Simulation summary

formula  symmetry  case  theory  remark  calculated E_gap (shear strain = 24.5%) [eV]  calculated E_gap (shear strain = 26.2%) [eV]  calculated E_gap (shear strain = 28%) [eV]
tetragonal TiO2 (titania)  P42/mnm  rutile-type, (110)[001] shear, all other stress components relaxed  r²SCAN  on a k-mesh that may miss the band edges; past the first instability in r2SCAN  1.65  1.58  1.52